PtSTe on SnSe2
functional: r²SCAN+rVV10 with HSE06 band edges
remark: unreliable, as it has next to no gap; this method failed a lab check: barrier for holes
valence band offset of the bottom layer with respect to the top layer: -1.26 eV

TiGe (space group Pnma, no. 62)
functional: r²SCAN
net spin moment: 0.00 μB/atom

L21 ScCu2Al, (331)-oriented surface
functional: r²SCAN
WF: 3.61 eV

PtS2 on ZrS2
functional: r²SCAN+rVV10 with HSE06 band edges
conduction band offset of the top layer with respect to the bottom layer: 0.711 eV

D03 Fe3Ga (space group Fm-3m), (100) surface
functional: r²SCAN
WF: 4.19 eV

Fm-3m Rh(100) on F-43m InP(100)
functional: r²SCAN+rVV10
closest atomic contact across the interface: 2.27 Å
interface dipole potential: 1.10 eV

SrSnO3/Ba0.5Pb0.5ZrO3 heterostructure, strained to SrSnO3 (001)
functional: a dielectric-dependent hybrid + SOC
valence band offset of the first layer with respect to the second layer: -1.16 eV
theoretical band gap of the first layer: 4.28 eV
theoretical band gap of the second layer: 4.03 eV

AuSn(0001) (P6_3/mmc)/LaMg2(111) (Fd-3m), coincidence cell 4
functional: r²SCAN+rVV10
work of separation: 2.95 J m-2
closest atomic contact across the interface: 2.60 Å
contact potential difference: 1.43 eV

P63/mmc Sr(10-11) on P-3m1 CaZn2As2(10-11)
functional: r²SCAN+rVV10
remark: this method failed a lab check: work of separation
work of separation: 1.37 J m-2

Bi2S3(100) (Pnma)/ZnS(110) (F-43m)
functional: r²SCAN+rVV10
work of separation: 0.412 J m-2
closest atomic contact across the interface: 2.48 Å
interface dipole potential: -0.599 eV

Ruddlesden-Popper Ba2ZrO4 (space group I4/mmm)
functional: evGW0
theoretical band gap E_g: 5.45 eV

Ga4GeSb2Se (space group I-42m, no. 121)
functional: r²SCAN+rVV10
incompressibility: 58 GPa

PbO/ZrSe3 van der Waals heterostructure
functional: HSE06 with r²SCAN's spin-orbit shift
theoretical band gap of the bottom layer: 1.22 eV
theoretical band gap of the top layer: 3.56 eV

NbSi2(0001) (P6_222)/As2S3(010) (P2_1/c)
functional: r²SCAN+rVV10
remark: this method failed a lab check: work of separation
work of separation: 1.15 J m-2

Zr3GeO8(001) (I-42m)/Sr3SiO(010) (Pnma) heterointerface
functional: r²SCAN+rVV10 with HSE06 band edges
valence band offset of the film with respect to the substrate: -3.54 eV
conduction band offset of the film with respect to the substrate: 1.49 eV

MgGeAs2(001) (I-42d)/Sr2In2O5(100) (Ima2)
functional: r²SCAN+rVV10
closest atomic contact across the interface: 1.80 Å
interface dipole potential: 1.28 eV

C-terminated W2C(110) covered by Ca(111)
functional: r²SCAN+rVV10
work of separation: 2.72 J m-2
W_adh (upper limit 2 × metal surface energy): 1.12 J m-2
equilibrium wetting angle θ_eq: 0 degrees
interface spacing: 1.70 Å

BaNb7O9(001) (P4/mmm)/AlN(10-10) (P6_3mc)
functional: r²SCAN+rVV10
remark: this method failed a lab check: work of separation
work of separation: 1.40 J m-2

LaFeO3(100) (Pnma)/NaMgF3(001) (Pnma)
functional: r²SCAN+rVV10
work of separation: 1.83 J m-2
closest atomic contact across the interface: 2.01 Å
interface dipole potential: 0.286 eV

HfB2(0001) (P6/mmm)/InP(111)B (F-43m)
functional: r²SCAN+rVV10
closest atomic contact across the interface: 2.52 Å
interface dipole potential: -0.431 eV

Ru(0001) on MgCO3(10−14) (calcite structure)
functional: r²SCAN+rVV10
interface spacing: 2.30 Å

TaW (space group Fd-3m, no. 227)
functional: r²SCAN
average volume per atom: 16.8 Å3/atom

In(101) (I4/mmm)/LiZn(111) (Fd-3m)
functional: r²SCAN+rVV10
work of separation: 1.33 J m-2
closest atomic contact across the interface: 2.74 Å
contact potential difference: 1.05 eV

ZnCl2(100) (Pna2_1)/GdVO4(100) (I4_1/amd) heterointerface
functional: r²SCAN+rVV10 with HSE06 band edges
remark: 4f levels left out
valence band offset of the film with respect to the substrate: 0.279 eV
conduction band offset of the film with respect to the substrate: 1.39 eV

YIr2(110) (Fd-3m)/InP(110) (F-43m)
functional: r²SCAN+rVV10
closest atomic contact across the interface: 2.31 Å
interface dipole potential: 0.117 eV

quaternary Heusler MnCoNiSn
functional: r²SCAN
formation energy per atom: -0.21 eV per atom

HoHg(110) (Pm-3m)/AlF3(01-12) (R-3c) Schottky contact
functional: r²SCAN+rVV10 with HSE06 band edges
remark: this method failed a lab check: a barrier's change between two metals on one substrate; 4f levels left out
Φ_Bn: 2.34 eV
Φ_Bp: 8.40 eV

WSe2/WSeS van der Waals heterostructure
functional: r²SCAN+rVV10
binding energy between the layers: 17.6 meV Å⁻²
interlayer separation: 3.49 Å
interface dipole energy: -0.0469 eV

Pm-3m MgPd(110) on R-3m B6O(10-11)
functional: r²SCAN+rVV10 with HSE06 band edges
remark: this method failed a lab check: a barrier's change between two metals on one substrate
Φ_Bn: 1.46 eV
Φ_Bp: 1.34 eV

Zn0.3125Cd0.6875Se/Zn0.25Cd0.4375Mg0.3125S0.875Se0.125 heterostructure, strained to InP (001)
functional: HSE06 + SOC
conduction band offset of the second layer with respect to the first layer: 0.464 eV
valence band offset of the first layer with respect to the second layer: 0.610 eV
theoretical band gap of the first layer: 1.56 eV
theoretical band gap of the second layer: 2.63 eV

MoO3(100) (Pnma)/LaOF(101) (P4/nmm) heterointerface
functional: r²SCAN+rVV10 with HSE06 band edges
valence band offset of the film with respect to the substrate: -2.68 eV
conduction band offset of the film with respect to the substrate: -5.87 eV

GaGeTe/MoSe2 van der Waals heterostructure
functional: r²SCAN+rVV10 with HSE06 band edges
conduction band offset of the top layer with respect to the bottom layer: 0.0428 eV